Simulation summary

Formula; Theory; Energy relative to the starting structure [eV]
Si: the Si(001) surface with 4 Cl added and 2 Si removed, structure 87a647; PBEsol; -0.39